DFT results

formula & space group & method & result \\
\hline
CuRuY & Cmcm & r2SCAN meta-GGA & interband imaginary permittivity ε″ at 3 eV 14; interband imaginary permittivity ε″ at 5 eV 7.7 \\
GaPd$_2$SnSr & P4/nmm & r2SCAN meta-GGA & interband imaginary permittivity ε″ at 0.5 eV 95; interband imaginary permittivity ε″ at 0.75 eV 47; interband imaginary permittivity ε″ at 1 eV 28; interband imaginary permittivity ε″ at 1.25 eV 19; interband imaginary permittivity ε″ at 1.5 eV 14; interband imaginary permittivity ε″ at 2 eV 10 \\
FeNi$_3$Zn$_2$ & P4/mmm & r2SCAN meta-GGA & interband imaginary permittivity ε″ at 0.5 eV 73; interband imaginary permittivity ε″ at 0.75 eV 102; interband imaginary permittivity ε″ at 1 eV 40; interband imaginary permittivity ε″ at 1.25 eV 33; interband imaginary permittivity ε″ at 1.5 eV 23; interband imaginary permittivity ε″ at 2 eV 17 \\
CGaTa$_3$ & Cmcm & r2SCAN meta-GGA & interband imaginary permittivity ε″ at 3 eV 16; interband imaginary permittivity ε″ at 5 eV 9.8 \\
Au$_2$CaIn & Fm$\bar{3}$m & r2SCAN meta-GGA & interband imaginary permittivity ε″ at 0.5 eV 42; interband imaginary permittivity ε″ at 0.75 eV 67; interband imaginary permittivity ε″ at 1 eV 71; interband imaginary permittivity ε″ at 1.25 eV 38; interband imaginary permittivity ε″ at 1.5 eV 17; interband imaginary permittivity ε″ at 2 eV 5.9 \\
EuCu6P2 & P4/mmm, tetragonal & r2SCAN meta-GGA & interband imaginary permittivity ε″ at 3 eV 8.4; interband imaginary permittivity ε″ at 5 eV 6.6 \\
Ge$_4$Ir$_3$PdSr$_2$ & P$\bar{4}$m2 & r2SCAN meta-GGA & interband imaginary permittivity ε″ at 3 eV 7.0; interband imaginary permittivity ε″ at 5 eV 5.7 \\
La8Al2Si & C2/m & r2SCAN meta-GGA & interband imaginary permittivity ε″ at 0.5 eV 83; interband imaginary permittivity ε″ at 0.75 eV 55; interband imaginary permittivity ε″ at 1 eV 45; interband imaginary permittivity ε″ at 1.25 eV 35; interband imaginary permittivity ε″ at 1.5 eV 33; interband imaginary permittivity ε″ at 2 eV 24 \\
BeEu$_3$O$_5$ & Pnma & r2SCAN meta-GGA & interband imaginary permittivity ε″ at 3 eV 0.45; interband imaginary permittivity ε″ at 5 eV 1.2 \\
Ba$_2$NiSn$_6$ & P$\bar{3}$m1 & r2SCAN meta-GGA & interband imaginary permittivity ε″ at 3 eV 16; interband imaginary permittivity ε″ at 5 eV 6.2 \\
NiPd$_6$Ta & I4/mmm & r2SCAN meta-GGA & interband imaginary permittivity ε″ at 3 eV 16; interband imaginary permittivity ε″ at 5 eV 6.6 \\
Al$_7$Ba$_2$Pd & P$\bar{4}$m2 & r2SCAN meta-GGA & interband imaginary permittivity ε″ at 0.5 eV 48; interband imaginary permittivity ε″ at 0.75 eV 38; interband imaginary permittivity ε″ at 1 eV 25; interband imaginary permittivity ε″ at 1.25 eV 19; interband imaginary permittivity ε″ at 1.5 eV 22; interband imaginary permittivity ε″ at 2 eV 26 \\
Ca3Rh2Sn7 & Cmmm & r2SCAN meta-GGA & interband imaginary permittivity ε″ at 0.5 eV 88; interband imaginary permittivity ε″ at 0.75 eV 39; interband imaginary permittivity ε″ at 1 eV 32; interband imaginary permittivity ε″ at 1.25 eV 23; interband imaginary permittivity ε″ at 1.5 eV 22; interband imaginary permittivity ε″ at 2 eV 13 \\
Cu$_2$RuZr$_3$ & P$\bar{3}$m1 & r2SCAN meta-GGA & interband imaginary permittivity ε″ at 0.5 eV 82; interband imaginary permittivity ε″ at 0.75 eV 51; interband imaginary permittivity ε″ at 1 eV 35; interband imaginary permittivity ε″ at 1.25 eV 33; interband imaginary permittivity ε″ at 1.5 eV 30; interband imaginary permittivity ε″ at 2 eV 17 \\
Ni$_7$Ti$_3$ & C2/m & r2SCAN meta-GGA & interband imaginary permittivity ε″ at 0.5 eV 43; interband imaginary permittivity ε″ at 0.75 eV 44; interband imaginary permittivity ε″ at 1 eV 42; interband imaginary permittivity ε″ at 1.25 eV 34; interband imaginary permittivity ε″ at 1.5 eV 35; interband imaginary permittivity ε″ at 2 eV 37 \\
AuCa$_3$O & Pm$\bar{3}$m & r2SCAN meta-GGA & interband imaginary permittivity ε″ at 3 eV 3.6; interband imaginary permittivity ε″ at 5 eV 9.1 \\
NiRhCuAl & F-43m & r2SCAN meta-GGA & interband imaginary permittivity ε″ at 3 eV 10; interband imaginary permittivity ε″ at 5 eV 6.5 \\
Pd$_2$SiY & Pnma & r2SCAN meta-GGA & interband imaginary permittivity ε″ at 0.5 eV 48; interband imaginary permittivity ε″ at 0.75 eV 34; interband imaginary permittivity ε″ at 1 eV 27; interband imaginary permittivity ε″ at 1.25 eV 28; interband imaginary permittivity ε″ at 1.5 eV 26; interband imaginary permittivity ε″ at 2 eV 22 \\
AcAl$_4$OsSi$_2$ & P4/mmm & r2SCAN meta-GGA & interband imaginary permittivity ε″ at 0.5 eV 53; interband imaginary permittivity ε″ at 0.75 eV 41; interband imaginary permittivity ε″ at 1 eV 36; interband imaginary permittivity ε″ at 1.25 eV 27; interband imaginary permittivity ε″ at 1.5 eV 22; interband imaginary permittivity ε″ at 2 eV 18 \\
GeHfIr & P$\bar{6}$2m & r2SCAN meta-GGA & interband imaginary permittivity ε″ at 0.5 eV 19; interband imaginary permittivity ε″ at 0.75 eV 31; interband imaginary permittivity ε″ at 1 eV 24; interband imaginary permittivity ε″ at 1.25 eV 21; interband imaginary permittivity ε″ at 1.5 eV 18; interband imaginary permittivity ε″ at 2 eV 19 \\
InLa$_2$Ni$_2$Pt$_5$ & P4/mbm & r2SCAN meta-GGA & interband imaginary permittivity ε″ at 0.5 eV 68; interband imaginary permittivity ε″ at 0.75 eV 49; interband imaginary permittivity ε″ at 1 eV 47; interband imaginary permittivity ε″ at 1.25 eV 35; interband imaginary permittivity ε″ at 1.5 eV 31; interband imaginary permittivity ε″ at 2 eV 24 \\
HfIrPdIn & F-43m & r2SCAN meta-GGA & interband imaginary permittivity ε″ at 0.5 eV 51; interband imaginary permittivity ε″ at 0.75 eV 63; interband imaginary permittivity ε″ at 1 eV 32; interband imaginary permittivity ε″ at 1.25 eV 13; interband imaginary permittivity ε″ at 1.5 eV 12; interband imaginary permittivity ε″ at 2 eV 8.9 \\
AgMg$_2$Zr$_2$ & I4/mmm & r2SCAN meta-GGA & interband imaginary permittivity ε″ at 0.5 eV 41; interband imaginary permittivity ε″ at 0.75 eV 39; interband imaginary permittivity ε″ at 1 eV 41; interband imaginary permittivity ε″ at 1.25 eV 39; interband imaginary permittivity ε″ at 1.5 eV 35; interband imaginary permittivity ε″ at 2 eV 21 \\
MgScZn$_{11}$ & C2/m & r2SCAN meta-GGA & interband imaginary permittivity ε″ at 0.5 eV 79; interband imaginary permittivity ε″ at 0.75 eV 63; interband imaginary permittivity ε″ at 1 eV 53; interband imaginary permittivity ε″ at 1.25 eV 35; interband imaginary permittivity ε″ at 1.5 eV 34; interband imaginary permittivity ε″ at 2 eV 41 \\
GeIn$_2$Sr & P2$_1$/m & r2SCAN meta-GGA & interband imaginary permittivity ε″ at 3 eV 14; interband imaginary permittivity ε″ at 5 eV 5.0 \\
BaPtZn$_3$ & Imma & r2SCAN meta-GGA & interband imaginary permittivity ε″ at 0.5 eV 78; interband imaginary permittivity ε″ at 0.75 eV 37; interband imaginary permittivity ε″ at 1 eV 22; interband imaginary permittivity ε″ at 1.25 eV 15; interband imaginary permittivity ε″ at 1.5 eV 15; interband imaginary permittivity ε″ at 2 eV 12 \\
Hf2AlBi3 & P-4m2 & r2SCAN meta-GGA & interband imaginary permittivity ε″ at 3 eV 22; interband imaginary permittivity ε″ at 5 eV 11 \\
EuZn2Sb2 & P-3m1, trigonal & r2SCAN+rVV10 & interband imaginary permittivity ε″ at 3 eV 20; interband imaginary permittivity ε″ at 5 eV 9.8 \\
CaS$_8$Y$_6$ & Fm$\bar{3}$m & r2SCAN meta-GGA & interband imaginary permittivity ε″ at 3 eV 0.26; interband imaginary permittivity ε″ at 5 eV 4.7 \\
Mn$_4$NbV$_3$ & Pmmm & r2SCAN meta-GGA & interband imaginary permittivity ε″ at 3 eV 23; interband imaginary permittivity ε″ at 5 eV 10 \\
RhSiSr & P4/nmm & r2SCAN+rVV10 & interband imaginary permittivity ε″ at 0.5 eV 17; interband imaginary permittivity ε″ at 0.75 eV 18; interband imaginary permittivity ε″ at 1 eV 27; interband imaginary permittivity ε″ at 1.25 eV 16; interband imaginary permittivity ε″ at 1.5 eV 17; interband imaginary permittivity ε″ at 2 eV 9.0 \\
ordered Ba$_{0.5}$Sr$_{0.5}$Mg$_3$ & Amm2 & r2SCAN meta-GGA & interband imaginary permittivity ε″ at 0.5 eV 93; interband imaginary permittivity ε″ at 0.75 eV 51; interband imaginary permittivity ε″ at 1 eV 37; interband imaginary permittivity ε″ at 1.25 eV 26; interband imaginary permittivity ε″ at 1.5 eV 17; interband imaginary permittivity ε″ at 2 eV 6.8 \\